At the BEEF-vdW level, monoclinic BaAgCuSeS [C2/m, monoclinic] shows a hole mass (harmonic mean over directions) of 0.673 m_e.
According to r2SCAN+D3(BJ), a selenium-on-tellurium substitution (Se_{Te}) (site 5 of 5) in triclinic Bi4STe5 [P1, triclinic] (1 out of 15) has a calculated widest gap near the Fermi level of 0.779 eV and a calculated gap between filled and empty levels of 0.779 eV.
At the EV93 level, a (10-10)-oriented trigonal Sc2Ir3Zn surface [P-3m1, trigonal] (11.5 Å slab) shows a density of states within about 0.2 eV of the Fermi level of 0.501 states/eV per atom.
According to r2SCAN+D3(BJ), hexagonal scandium polonide (ScPo) [P63/mmc, hexagonal] has a density of states within about 0.2 eV of the Fermi level of 0.899 states/eV per atom.
According to r²SCAN, an iron-on-iridium substitution (Fe_{Ir}) in monoclinic SrCa2LaIr [P2/m, monoclinic] (1 out of 6) has a substitution energy of 2.55 eV.
At the vdW-DF-cx level, a (0001)-oriented rhombohedral Ni3Ge2 surface [R-3m, rhombohedral] (6.1 Å slab) shows a work function of 4.82 eV.
At the WC level, the (110) surface of Hf3Mn2Fe [P4/mmm] (8.8 Å film) shows a work function of 3.98 eV.
At the PET-OMat-S+D3(BJ) (machine-learned potential) level, monoclinic magnesium germanium nitride (MgGeN2) [P21/c, monoclinic] shows an energy of formation of -0.67 eV per atom.
At the HSE level, a (10-10)-oriented trigonal Y3As2Bi surface [P-3m1, trigonal] (7.2 Å slab) (remark: doubtful: this k-mesh is coarse for a metal) shows an ionization potential of 4.14 eV.
According to GGA-PBEsol, a nickel-on-cadmium substitution (Ni_{Cd}) in wurtz-stannite Ag2CdSiS4 (1 out of 4) has a net spin moment of the cell of 2 μB and a largest spin moment on one atom of 1.095 μB.
At the LDA level, a (100)-oriented tetragonal CaMgGa2Al surface [I-4m2, tetragonal] (10.6 Å slab) shows a work function of 4.07 eV.
According to GGA-PBEsol, a vanadium-on-titanium substitution in monoclinic TiMoGe4 [C2/m, monoclinic] (1 out of 6) has a substitution energy of 0.55 eV.